- CaAg<sub>2</sub>MnBr<sub>6</sub> (R-3): r2SCAN+U+rVV10 E<sub>form</sub> -1.21 eV/atom
- CrRuRh4 (C2/m): DFT (r2SCAN) E<sub>form</sub> -0.05 eV/atom
- Ca2Au3GaAl4 (P-4m2): DFT (r2SCAN) E<sub>form</sub> -0.63 eV/atom
- Y<sub>2</sub>ScRh<sub>3</sub> (Cmmm): DFT (r2SCAN) E<sub>form</sub> -0.91 eV/atom
- Sc4Ru3Pd (P4/mmm): DFT (r2SCAN) E<sub>form</sub> -0.71 eV/atom
- EuSn(AsO<sub>4</sub>)<sub>2</sub> (C2/m): DFT (r2SCAN) E<sub>form</sub> -1.88 eV/atom
- ordered BaCd<sub>0.5</sub>Zn<sub>0.5</sub>OTe (P3m1): r2SCAN+rVV10 E<sub>form</sub> -1.80 eV/atom
- Co<sub>3</sub>O<sub>3</sub>(PO<sub>4</sub>) (R3m): r2SCAN+U E<sub>form</sub> -1.55 eV/atom
- Cu<sub>2</sub>ZnSbS<sub>4</sub> (I-42m): DFT (r2SCAN) E<sub>form</sub> -0.40 eV/atom
- Pd<sub>4</sub>SnTe<sub>5</sub> (C2/m): r2SCAN+rVV10 E<sub>form</sub> -0.30 eV/atom
- Cs2TlMn2Cl7 (I4/mmm): r2SCAN+U+rVV10 E<sub>form</sub> -1.82 eV/atom
- C9H6N2S (P-1): r2SCAN+rVV10 E<sub>form</sub> 0.14 eV/atom
- K<sub>2</sub>CoSnO<sub>4</sub> (I-4): r2SCAN+U E<sub>form</sub> -1.67 eV/atom
- Ba<sub>3</sub>In (P6<sub>3</sub>/mmc): DFT (r2SCAN) E<sub>form</sub> -0.30 eV/atom
- MgMnTe2 (R3m): r2SCAN+rVV10 E<sub>form</sub> -0.78 eV/atom
- SrAl<sub>2</sub>SiO<sub>6</sub> (C2/c): DFT (r2SCAN) E<sub>form</sub> -3.23 eV/atom